| crystal | system | theory | remark | result |
|---|---|---|---|---|
| amorphous InZnO_x (In/Zn = 1/2) | O atom (bonded to 3 In and 1 Zn; 3.41 Å from the defect) at an O vacancy holding one H (charge +1; as H on metal; the missing O was bonded to 4 Zn; nearest metals Zn at 1.9 Å, Zn at 1.9 Å, Zn at 2.0 Å, Zn at 2.5 Å and Zn at 3.5 Å) | HSE06 on r²SCAN geometries | such values missed their lab check; a learned potential made the glass; the sign means little, as η is near 1 | C_Q(¹⁷O) -1.87 MHz |
| Ga2O3 in the amorphous phase | O atom (bonded to 3 Ga; 3.43 Å from the defect) at interstitial H (charge -1; as H on metal; nearest metals Ga at 1.5 Å, Ga at 2.5 Å, Ga at 2.8 Å, Ga at 3.2 Å and Ga at 3.4 Å) | DFT (r2SCAN) | such values missed their lab check; a learned potential made the glass; usually not the lowest form at this charge | C_Q(¹⁷O) 5.37 MHz; EFG asymmetry parameter η 0.12 |
| In-Ga-Zn oxide (amorphous, 1:1:4 metal atomic ratio) | O atom (bonded to 2 In and 2 Zn; 2.29 Å from the defect) at an O vacancy with one H 3.6 Å away (charge -1; as H on metal; the missing O was bonded to 2 In and 2 Zn; the metals nearest to the vacant site are In at 1.8 Å, In at 2.1 Å, Zn at 2.3 Å, Zn at 2.4 Å and In at 3.5 Å) | LAK on r²SCAN geometries | such values missed their lab check; a learned potential made the glass; it may ionize in a larger cell; metals trap two of the electrons, and in HSE06 such forms are almost never as stable as charge +1 | C_Q(¹⁷O) 1.66 MHz |
| amorphous Ga-Zn oxide (Ga:Zn = 2:1) | O atom (bonded to 3 Ga and 1 Zn at 1.89 to 2.08 Å), defect-free, quenched sample 5 | r²SCAN with semicore states | such values missed their lab check; a learned potential made the glass | C_Q(¹⁷O) -1.75 MHz |
| InGaZnO4 quenched into the amorphous state at 270 K ps⁻¹ | O atom (bonded to 3 In and 1 Ga; 3.69 Å from the defect) at an O vacancy with one H 4.0 Å away (charge +1; as H on metal; the missing O was bonded to 1 In and 2 Zn; the metals nearest to the vacant site are Zn at 1.8 Å, In at 2.2 Å, Zn at 2.3 Å, In at 2.8 Å and Ga at 3.1 Å) | DFT (r2SCAN) | such values missed their lab check; a learned potential made the glass; includes a lasting rearrangement of the glass | C_Q(¹⁷O) 2.15 MHz; EFG asymmetry parameter η 0.51 |
| In-Ga-Zn oxide (amorphous, 10:1:1 metal atomic ratio) | O atom (bonded to 3 In and 1 Ga; to 4 In without the defect; 3.62 Å from the defect) at interstitial H (charge +1; as a hydroxyl; nearest metals In at 2.8 Å, Zn at 2.8 Å, In at 2.9 Å, Ga at 3.4 Å and In at 3.7 Å) | DFT (r2SCAN) | such values missed their lab check; a learned potential made the glass; includes a lasting rearrangement of the glass | C_Q(¹⁷O) -3.65 MHz; EFG asymmetry parameter η 0.79 |
| In-Ga-Zn oxide (amorphous, 1:3:6 metal atomic ratio) | O atom (bonded to 4 Zn; 3.49 Å from the defect) at an O vacancy holding one H (charge -1; as H on metal; the missing O was bonded to 1 Ga and 3 Zn; nearest metals Zn at 1.5 Å, Ga at 1.7 Å, Zn at 2.0 Å, Zn at 2.3 Å and Ga at 3.4 Å) | LAK on r²SCAN geometries | such values missed their lab check; a learned potential made the glass; metals trap two of the electrons, and in HSE06 such forms are almost never as stable as charge +1 | C_Q(¹⁷O) 1.84 MHz |
| In-Ga-Zn oxide (amorphous, 5:1:3 metal atomic ratio) | O atom (bonded to 2 In, 1 Ga and 1 Zn; to 2 In and 2 Zn without the defect; 2.61 Å from the defect) at an O vacancy holding one H (charge -1; as H on metal; the missing O was bonded to 2 In and 2 Zn; nearest metals In at 1.6 Å, In at 2.0 Å, Zn at 2.1 Å, Zn at 3.2 Å and Zn at 3.5 Å) | DFT (r2SCAN) | such values missed their lab check; a learned potential made the glass; metals trap two of the electrons, and in HSE06 such forms are almost never as stable as charge +1 | C_Q(¹⁷O) -1.53 MHz; EFG asymmetry parameter η 0.52 |
| amorphous In-Ga oxide (In:Ga = 1:5) | O atom (bonded to 1 In and 2 Ga at 1.83 to 2.14 Å) (the higher in coupling of 2 such), defect-free, quenched sample 5 | r²SCAN with semicore states | such values missed their lab check; a learned potential made the glass | C_Q(¹⁷O) 5.31 MHz |
| In-Ga-Zn oxide (amorphous, 3:1:2 metal atomic ratio) | O atom (bonded to 1 In, 1 Ga and 1 Zn; to 2 In, 1 Ga and 1 Zn without the defect; 2.88 Å from the defect) at an O vacancy (charge 0; the missing O was bonded to 2 In, 1 Ga and 1 Zn; nearest metals In at 1.7 Å, Ga at 1.8 Å, In at 2.7 Å, Zn at 2.7 Å and Ga at 3.6 Å) | LAK on r²SCAN geometries | such values missed their lab check; a learned potential made the glass | C_Q(¹⁷O) 2.86 MHz |
| amorphous GaZnO_x (Ga/Zn = 1/5) | O atom (bonded to 1 Ga and 3 Zn; 3.39 Å from the defect) at interstitial H (charge -1; as a hydroxyl; nearest metals Ga at 2.3 Å, Zn at 2.6 Å, Zn at 2.7 Å, Ga at 2.7 Å and Ga at 3.4 Å) | HSE06 on r²SCAN geometries | such values missed their lab check; a learned potential made the glass; metals trap two of the electrons, and in HSE06 such forms are almost never as stable as charge +1 | C_Q(¹⁷O) 1.94 MHz |
| amorphous GaZnO_x (Ga/Zn = 5/1) | O atom (bonded to 3 Ga and 1 Zn; to 3 Ga without the defect; 3.50 Å from the defect) at an O vacancy holding one H (charge +1; as H on metal; the missing O was bonded to 3 Ga; nearest metals Ga at 1.6 Å, Ga at 2.0 Å, Ga at 3.0 Å, Ga at 3.1 Å and Zn at 3.3 Å) | DFT (r2SCAN) | such values missed their lab check; a learned potential made the glass; includes a lasting rearrangement of the glass | C_Q(¹⁷O) 3.94 MHz; EFG asymmetry parameter η 0.53 |
| amorphous InZnO_x (In/Zn = 2/1) | O atom (bonded to 2 In and 2 Zn; 3.74 Å from the defect) at interstitial H (charge -1; as a hydroxyl; nearest metals Zn at 2.3 Å, Zn at 2.4 Å, Zn at 2.7 Å, In at 2.7 Å and In at 3.0 Å) | LAK on r²SCAN geometries | such values missed their lab check; a learned potential made the glass; it may ionize in a larger cell; metals trap two of the electrons, and in HSE06 such forms are almost never as stable as charge +1 | C_Q(¹⁷O) -1.52 MHz |
| amorphous Ga-Zn oxide (Ga:Zn = 1:2) | O atom (of a hydroxyl; neighbours Ga at 1.91 Å (which has 4 O), Zn at 2.02 Å (4 O); H at 0.984 Å; 0.98 Å from the defect) at interstitial H (charge +1; as a hydroxyl; nearest metals Ga at 2.5 Å, Zn at 2.5 Å, Zn at 2.8 Å, Ga at 3.0 Å and Zn at 3.3 Å) | HSE06 on r²SCAN geometries | such values missed their lab check; a learned potential made the glass; includes a lasting rearrangement of the glass | C_Q(¹⁷O) 7.44 MHz; EFG asymmetry parameter η 0.49 |
| In-Ga-Zn oxide (amorphous, 1:1:2 metal atomic ratio) | O atom (bonded to 1 In, 1 Ga and 1 Zn; 2.72 Å from the defect) at an O vacancy holding one H (charge -1; as H on metal; the missing O was bonded to 1 Ga and 2 Zn; nearest metals Zn at 1.6 Å, Ga at 1.7 Å, Zn at 2.1 Å, Zn at 3.2 Å and Ga at 3.3 Å) | LAK on r²SCAN geometries | such values missed their lab check; a learned potential made the glass; it may ionize in a larger cell; metals trap two of the electrons, and in HSE06 such forms are almost never as stable as charge +1 | C_Q(¹⁷O) 5.50 MHz |
| amorphous In-Ga-Zn oxide (In:Ga:Zn = 3:2:1) | O atom (bonded to 1 In and 2 Ga; 3.05 Å from the defect) at an O vacancy (charge +2; the missing O was bonded to 2 In, 1 Ga and 1 Zn; nearest metals In at 2.5 Å, Zn at 2.5 Å, In at 2.6 Å, Ga at 3.1 Å and Ga at 3.1 Å) | DFT (r2SCAN) | such values missed their lab check; a learned potential made the glass | C_Q(¹⁷O) 5.20 MHz; EFG asymmetry parameter η 0.79 |